amorphous ternary oxide containing indium and gallium in a mole ratio of 2 to 1, O atom (bonded to 3 Ga at 1.90 to 1.97 Å), quenched, defect-free, sample ID 2 by r2SCAN (remark: such values missed their lab check; a learned potential made the glass) -> quadrupole coupling C_Q of ¹⁷O 5.03 MHz, field-gradient asymmetry η 0.30